DFT results

(100) In3Ga2PSb4 surface (Imm2, No. 44), 4.4 Å slab
functional: HSE06
ionisation energy: 5.0 eV

HfZr3Nb2V2N8 (P1)
functional: PBEsol
cell volume per atom: 11 Å3/atom

YbBi2O4Br (P4/mmm, No. 123), neutral bismuth antisite on the ytterbium site (Bi(Yb)), 32-atom simulation cell, with respect to the elemental phases
functional: r2SCAN
remark: doubtful: the result may have an error that comes from the set-up or the analysis
E_f: 2.7 eV

La4Y4Sc (I4/mmm, No. 139)
functional: PET-MAD-S 1.6 (machine-learned potential)
cell volume per atom: 34 Å3/atom

(10-10) ZrNi2Sn surface (P63/mmc, No. 194), 3.7 Å slab
functional: PET-OMat-S (machine-learned potential)
E_surf: 2.0 J m-2

Cr23C6 (Fm-3m, No. 225), lead replacing chromium (Pb(Cr)) (4-fold site), site fraction 1/23
functional: PBEsol
average DOS within approximately ±0.4 eV of the Fermi level: 0.897 states/eV per atom

TaNb2WS8 (Imm2), neutral Nb vacancy, 24-atom cell
functional: TASK
average DOS within approximately ±0.4 eV of the Fermi level: 0.427 states/eV per atom

Ti2Ta5Nb (I4/mmm, No. 139), neutral tantalum antisite on the niobium site (Ta(Nb)), 32-atom simulation cell, with respect to the elemental phases
functional: r2SCAN
E_f: 0.0 eV

YPdBC, (100)-cut slab, film thickness ~9 Å, plane indexed on the ordered lattice, Rh replacing the outermost Pd atoms
functional: PBEsol
work function Φ: 3.9 eV

Sn2Pb3HgSe6 (C2/m, No. 12)
functional: PET-MAD-S 1.6 (machine-learned potential)
formation enthalpy: -0.5 eV per atom

Mn4Al3Zn (Im-3m)
functional: RPA@PBEsol
remark: doubtful: it includes the strain energy of another functional's geometry
formation energy referenced to the Pm-3m phases of MnAl and MnZn: 22.37 meV/atom

In2CuAu3Sn3 (P3m1, No. 156), neutral missing indium atom (v(In)) (4-fold site), 36-atom simulation cell, with respect to the elemental phases
functional: PET-OMat-S (machine-learned potential)
E_f: 0.6 eV